Simulation summary

Calculations on SrCs$_2$Cl$_4$ (space group I4/mmm, No. 139) with r2SCAN yield a compression modulus of 18 GPa. Calculations on Sc$_2$YO$_4$ (space group Pm, No. 6) with r2SCAN yield a compression modulus of 166 GPa.